First-principles data

Compound  Case  Theory  Remark  Initial-state In 1s binding energy relative to the average for indium in the defect-free film [eV]  In 1s binding energy shift in the initial-state approximation, relative to the same atom without the defect [eV]
low-density a-InGaZnO4 (ρ = 4.75 g/cm³)  In atom (bonded to 5 O; 3.10 Å from the defect) at an O vacancy holding one H (charge +1; as H on metal; the missing O was bonded to 1 Ga and 2 Zn; nearest metals Ga at 1.8 Å, Zn at 2.1 Å, Zn at 2.8 Å, In at 3.1 Å and Ga at 3.7 Å)  DFT (r2SCAN)  not checked against measurements; a learned potential made the glass; without the cell's charged background, about 0.2 eV higher per unit of positive charge; with the core hole its sign may differ  0.30  0.22
amorphous In-Ga oxide (In:Ga = 3:1)  In atom (neighbours O at 2.05, 2.15, 2.19, 2.19, 2.35 and 2.64 Å; nearest metal Ga at 3.04 Å; 3.16 Å from the defect) at interstitial H (charge +1; as a hydroxyl; nearest metals In at 2.5 Å, In at 2.7 Å, In at 2.7 Å, Ga at 2.8 Å and Ga at 2.9 Å)  DFT (r2SCAN)  not checked against measurements; a learned potential made the glass; includes a lasting rearrangement of the glass; without the cell's charged background, about 0.2 eV higher per unit of positive charge; with the core hole its sign may differ  0.17  0.24